Calculated properties

reconstructed fluorinated rutile TiO₂(110) surface with terminal and bridging F, after adsorption of 7.0 HF/nm², removal of one surface atom as H2O(g), 1.15 nm² cell
functional: RPBE//r²SCAN+rVV10
remark: not checked against measurements; a rebuilt layer, which a real surface needn't reach; an upper bound; sensitive to the slab's thickness
removal energy (at the easiest site found, with any ligands taken from the surface): 0.47 eV

Al(111) slab, initially bare, with F surface coverage of 21.8 atoms per square nanometre, removal of one surface atom as Al(g), 0.83 nm² cell
functional: rev-vdW-DF2//r²SCAN+rVV10
remark: not checked against measurements; a rebuilt layer, which a real surface needn't reach; an upper bound
removal energy (at the easiest site found, with any ligands taken from the surface): 4.35 eV

restructured pre-fluorinated w-ZnO(101̄0) carrying F, after O-to-F exchange of 3.0 O nm⁻² at 2 F per O removed, removal of one surface atom as ZnF2(g), 1.34 nm² cell
functional: RPBE//r²SCAN+rVV10
remark: not checked against measurements; a rebuilt layer, which a real surface needn't reach; an upper bound
removal energy (at the easiest site found, with any ligands taken from the surface): 1.59 eV

initially clean amorphous HfO₂ after adsorption of 10.0 HBr/nm², removal of one surface atom as HfBr4(g), 1.20 nm² cell
functional: r²SCAN+rVV10
remark: not checked against measurements; a rebuilt layer, which a real surface needn't reach; an upper bound; one patch of a glass that a learned potential made
removal energy (at the easiest site found, with any ligands taken from the surface): 1.66 eV

OH-terminated amorphous InGaZnO₄ (restructured, HF uptake of 5.2 molecules nm⁻²), removal of one surface atom as GaF3(g), 1.16 nm² cell
functional: rev-vdW-DF2//r²SCAN+rVV10
remark: not checked against measurements; a rebuilt layer, which a real surface needn't reach; an upper bound; one patch of a glass that a learned potential made
removal energy (at the easiest site found, with any ligands taken from the surface): 4.00 eV

F-adsorbed diamond(100) (θ = 11.9 F/nm², clean starting surface: 2×1, symmetric dimers), removal of one surface atom as CF(g), 1.01 nm² cell
functional: r²SCAN+rVV10
remark: not checked against measurements; an upper bound; r2SCAN+rVV10's magnetism here may be an artefact
removal energy (at the easiest site found, with any ligands taken from the surface): 8.48 eV

adsorbate-free Rh(100), removal of one surface atom as Rh(g), 1.15 nm² cell
functional: RPBE//r²SCAN+rVV10
remark: not checked against measurements; an upper bound
removal energy (at the easiest site found, with any ligands taken from the surface): 5.55 eV

fluorinated rutile SnO2(110), with 4.7 terminal F and 4.7 bridging F per nm², after adsorbing 3.1 HF per nm², removal of one surface atom as SnF4(g), 1.29 nm² cell
functional: HSE06//r²SCAN+rVV10
remark: not checked against measurements; a rebuilt layer, which a real surface needn't reach; an upper bound; sensitive to the slab's thickness
removal energy (at the easiest site found, with any ligands taken from the surface): 1.00 eV

originally adsorbate-free (111) facet of bixbyite In₂O₃ after an uptake of 3.4 HCl per nm², removal of one surface atom as InCl3(g), 1.78 nm² cell
functional: r²SCAN+rVV10
remark: not checked against measurements; an upper bound
removal energy (at the easiest site found, with any ligands taken from the surface): 4.12 eV

partially F-substituted Si(100)-(2×1):H (one H per dimer atom, 3.4 H nm⁻² exchanged for F), removal of one surface atom as SiF(g), 1.18 nm² cell
functional: rev-vdW-DF2//r²SCAN+rVV10
remark: not checked against measurements; an upper bound
removal energy (at the easiest site found, with any ligands taken from the surface): 5.76 eV

F-adsorbed TiN(100) (θ = 8.4 F/nm², initially adsorbate-free surface), removal of one surface atom as NF3(g), 0.71 nm² cell
functional: RPBE//r²SCAN+rVV10
remark: not checked against measurements; an upper bound
removal energy (at the easiest site found, with any ligands taken from the surface): 11.48 eV

hydroxylated MgO(111), with 13.1 bridging OH per nm², after adsorbing 2.2 HF per nm², removal of one surface atom as MgF2(g), 0.92 nm² cell
functional: RPBE//r²SCAN+rVV10
remark: not checked against measurements; a rebuilt layer, which a real surface needn't reach; an upper bound
removal energy (at the easiest site found, with any ligands taken from the surface): 5.18 eV

Cl-adsorbed RuAl(110) (θ = 8.0 Cl/nm², initially adsorbate-free surface), removal of one surface atom as Ru(g), 1.00 nm² cell
functional: r²SCAN+rVV10
remark: not checked against measurements; an upper bound; r2SCAN+rVV10's magnetism here may be an artefact
removal energy (at the easiest site found, with any ligands taken from the surface): 6.75 eV

initially bare GaN(101̄0) surface at HCl coverage of 4.1 nm⁻², removal of one surface atom as NH3(g), 0.99 nm² cell
functional: HSE06//r²SCAN+rVV10
remark: not checked against measurements; an upper bound
removal energy (at the easiest site found, with any ligands taken from the surface): 5.84 eV

β-Si₃N₄(0001) (F: 6.0 nm⁻², NH: 6.0 nm⁻²) plus 0.7 adsorbed HF per nm², removal of one surface atom as NH3(g), 1.50 nm² cell
functional: HSE06//r²SCAN+rVV10
remark: not checked against measurements; an upper bound
removal energy (at the easiest site found, with any ligands taken from the surface): 7.08 eV

initially bare Mo(100), after adsorbing 10.1 F per nm², removal of one surface atom as MoF4(g), 0.79 nm² cell
functional: RPBE//r²SCAN+rVV10
remark: not checked against measurements; an upper bound; r2SCAN+rVV10's magnetism here may be an artefact
removal energy (at the easiest site found, with any ligands taken from the surface): 4.71 eV

Ni(110) slab, initially bare, with H surface coverage of 5.9 atoms per square nanometre, removal of one surface atom as Ni(g), 0.68 nm² cell
functional: r²SCAN+rVV10
remark: not checked against measurements; an upper bound; its electronic state is in doubt
removal energy (at the easiest site found, with any ligands taken from the surface): 5.38 eV

initially bare Ru(0001), after adsorbing 5.3 O per nm², removal of one surface atom as RuO3(g), 0.76 nm² cell
functional: RPBE//r²SCAN+rVV10
remark: not checked against measurements; an upper bound
removal energy (at the easiest site found, with any ligands taken from the surface): 6.88 eV

initially bare CoSi2(111), ending in a Si-Co-Si trilayer, after adsorbing 3.6 H per nm², removal of one surface atom as SiH4(g), 1.10 nm² cell
functional: RPBE//r²SCAN+rVV10
remark: not checked against measurements; an upper bound
removal energy (at the easiest site found, with any ligands taken from the surface): 2.93 eV

α-cristobalite SiO2(101) with 4.9 F per nm², after adsorbing 1.2 HF per nm², removal of one surface atom as SiF4(g), 1.63 nm² cell
functional: RPBE//r²SCAN+rVV10
remark: not checked against measurements; a rebuilt layer, which a real surface needn't reach; an upper bound
removal energy (at the easiest site found, with any ligands taken from the surface): 1.27 eV

initially bare Ir(111), after adsorbing 3.9 F per nm², removal of one surface atom as IrF(g), 0.76 nm² cell
functional: RPBE//r²SCAN+rVV10
remark: not checked against measurements; an upper bound
removal energy (at the easiest site found, with any ligands taken from the surface): 6.71 eV

Cl-adsorbed GaAs(110) (θ = 4.4 Cl/nm², initially adsorbate-free surface), removal of one surface atom as AsCl3(g), 1.35 nm² cell
functional: r²SCAN+rVV10
remark: not checked against measurements; a rebuilt layer, which a real surface needn't reach; an upper bound
removal energy (at the easiest site found, with any ligands taken from the surface): 6.08 eV

Cu(110) slab, initially bare, with I surface coverage of 2.8 atoms per square nanometre, removal of one surface atom as Cu(g), 0.72 nm² cell
functional: RPBE//r²SCAN+rVV10
remark: not checked against measurements; an upper bound
removal energy (at the easiest site found, with any ligands taken from the surface): 3.15 eV

Si0.5Ge0.5(100)-(2×1), with one H on each dimer atom, after replacing 1.6 H per nm² by Br, removal of one surface atom as SiBr(g), 1.23 nm² cell
functional: rev-vdW-DF2//r²SCAN+rVV10
remark: not checked against measurements; an upper bound; one random arrangement of the alloy
removal energy (at the easiest site found, with any ligands taken from the surface): 5.54 eV

initially bare α-Al₂O₃(0001) slab carrying 2.9 adsorbed HCl per nm², removal of one surface atom as H2O(g), 1.37 nm² cell
functional: RPBE//r²SCAN+rVV10
remark: not checked against measurements; an upper bound
removal energy (at the easiest site found, with any ligands taken from the surface): 1.78 eV

Cl-adsorbed InP(110) (θ = 16.3 Cl/nm², initially adsorbate-free surface), removal of one surface atom as PCl3(g), 1.47 nm² cell
functional: rev-vdW-DF2//r²SCAN+rVV10
remark: not checked against measurements; a rebuilt layer, which a real surface needn't reach; an upper bound
removal energy (at the easiest site found, with any ligands taken from the surface): 0.68 eV

Ag(111) slab, initially bare, with Cl surface coverage of 6.9 atoms per square nanometre, removal of one surface atom as AgCl(g), 0.86 nm² cell
functional: r²SCAN+rVV10
remark: not checked against measurements; an upper bound
removal energy (at the easiest site found, with any ligands taken from the surface): 2.79 eV

1L-MoS₂ after adsorption of 8.6 O/nm², removal of one surface atom as SO2(g), 1.40 nm² cell
functional: HSE06//r²SCAN+rVV10
remark: not checked against measurements; a rebuilt layer, which a real surface needn't reach; an upper bound
removal energy (at the easiest site found, with any ligands taken from the surface): 0.09 eV

Pd(110) slab, initially bare, with Cl surface coverage of 4.7 atoms per square nanometre, removal of one surface atom as PdCl2(g), 0.86 nm² cell
functional: r²SCAN+rVV10
remark: not checked against measurements; an upper bound; its electronic state is in doubt; r2SCAN+rVV10's magnetism here may be an artefact
removal energy (at the easiest site found, with any ligands taken from the surface): 5.43 eV

initially bare AlN(10-10), after adsorbing 6.5 H per nm², removal of one surface atom as NH3(g), 0.93 nm² cell
functional: HSE06//r²SCAN+rVV10
remark: not checked against measurements; an upper bound
removal energy (at the easiest site found, with any ligands taken from the surface): 5.68 eV

rearranged fluorinated m-ZrO₂(1̄11) with surface F, after 0.8 O/nm² are each replaced by 2 F, removal of one surface atom as ZrF4(g), 1.33 nm² cell
functional: r²SCAN+rVV10
remark: not checked against measurements; a rebuilt layer, which a real surface needn't reach; an upper bound
removal energy (at the easiest site found, with any ligands taken from the surface): 3.01 eV

reconstruction of the clean β-phase Ga₂O₃ (010) face, after HCl adsorption (15.3 molecules nm⁻²), removal of one surface atom as H2O(g), 1.37 nm² cell
functional: RPBE//r²SCAN+rVV10
remark: not checked against measurements; a rebuilt layer, which a real surface needn't reach; an upper bound
removal energy (at the easiest site found, with any ligands taken from the surface): 0.08 eV